First-principles data

[HSE06] CsHg2I5 (I4/mcm): calculated smallest direct band-gap energy E_g,dir = 2.36 eV
[PBE] MgIrAl2 (P42/mnm): majority-minus-minority spin polarisation of the current = 0.0 %
[r2SCAN] TiTaH3 (Cmme): volume = 8.5 Å^3/atom
[r2SCAN+D4] La2GeI2 (P-3m1): vdW-corrected r2SCAN phonon thermal conductivity κ_ph in the direction of best heat conduction at room temperature = 4.8 W/m·K, four-phonon (4ph) share of scattering among the phonons responsible for heat transport at room temperature from the Peierls–Boltzmann equation in r2SCAN = 10 %
[r2SCAN] Heusler Rh2CuSn (Fm-3m): ρ_ph(300 K) along the best-conducting direction (r2SCAN) = 4.76 μΩ-cm, maximum-to-minimum directional resistivity ratio from the r²SCAN functional = 1, ρ_ph(77 K) from Ziman's formula with r2SCAN = 0.81 μΩ-cm, r2SCAN phonon-limited TCR at room temperature = 0.356 % per K, Drude mean free time of electrons at room temperature from the r2SCAN functional = 39.7 fs, Drude plasma frequency calculated with r2SCAN = 5.09 eV
[phonons alone in PBEsol, at 300 K] TiWTc2 (Fm-3m): electron λ_mfp(300 K) = 29.9 nm
[DD-RSH-CAM with spin-orbit coupling] Ga2SnBr4 (C2/m): calculated band gap = 2.47 eV
[r2SCAN] Sr2IrAl (R3m): volume = 33.2 Å^3/atom